Crystal & Space group & Case & Functional & Remark & Surface formation energy [J m-2] \\
\hline
YScAu2Ga2 & P-3m1, No. 164 & (11-20) face, film thickness 8.8 Å & optB88-vdW & doubtful: it includes the strain energy of another functional's geometry & 1.52 \\
Zr4CoAg & P4/mmm & (110) surface, 4.5 Å film & PET-OMat-S (machine-learned potential) & - & 1.36 \\
K4InBr5 & I4/m, No. 87 & (001) face, film thickness 9.8 Å & PBEsol+D3 & doubtful: it includes the strain energy of another functional's geometry & 0.21 \\
BaInSb & Pnma, No. 62 & (001) face, film thickness 9.9 Å & PET-OMAD-S (machine-learned potential) & - & 0.45 \\
Sc5ZrRh6 & Cmmm, No. 65 & (010) face, film thickness 6.7 Å & GGA-PBEsol & - & 1.75 \\
CrB-type SrGe & Cmcm & (001) surface, 14.5 Å film & vdW-DF3-opt2 & doubtful: it includes the strain energy of another functional's geometry & 0.70 \\
Hf2Ni2Ga & P4/mbm, No. 127 & (101) face, film thickness 11.8 Å & r2SCAN-L & doubtful: it includes the strain energy of another functional's geometry & 2.02 \\
Sc6Sn2Si & P-62m, No. 189 & (10-10) face, film thickness 19.9 Å & GGA-PBEsol & - & 1.42 \\
hcp Ba & - & (0001) face, film thickness 14.2 Å & HSE06 hybrid DFT & doubtful: it includes the strain energy of another functional's geometry & 0.31 \\
Y3ScC2Se2 & P3m1, No. 156 & (11-20) face, film thickness 9.1 Å & PET-MAD-S 1.6 (machine-learned potential) & - & 1.43 \\
TlCO2H & Pnna, No. 52 & (001) face, film thickness 11.7 Å & GGA-PBEsol & - & 0.22 \\
Hf4AuSnN2 & P-6m2 & (11-20) surface, 4.8 Å film & HSE06 hybrid DFT & doubtful: it includes the strain energy of another functional's geometry & 1.74 \\
TiTaSb & I4/mmm, No. 139 & (100) face, film thickness 4.0 Å & r2SCAN+SOC & - & 1.75 \\
AuGa & P63/mmc, No. 194 & (11-20) face, film thickness 5.8 Å & r2SCAN+SOC & doubtful: it includes the strain energy of another functional's geometry & 0.85 \\
LaYIrGa & Amm2 & (010) surface, 8.3 Å film & GGA-PBEsol & - & 1.00 \\
Au5Zn2Al2 & C2/m, No. 12 & (001) face, film thickness 15.5 Å & PET-OMAD-S (machine-learned potential) & doubtful: the cells may differ in a second way, such as a distortion that only some of them made, so their differences needn't come from the stated change & 0.80 \\